DFT results

We ran r²SCAN+rVV10 on a surface Ru atom (bonded to 9 Ru, and to 2 C of the adsorbate; 0.3 Å above the adsorbate-free surface's top heavy atom) beside reacted W(CO)6 (split into C5O5W (on Ru) and CO (on Ru)) on bare Ru(0001) (coverage 0.99 per nm²) (remark: other products may be lower) and found that its smallest bonded Ru–Ru distance is 2.70 Å, its largest bonded Ru–Ru distance is 2.80 Å, its shortest Ru–C bond length to the adsorbate is 2.04 Å and its longest Ru–C(ads) bond length is 2.08 Å.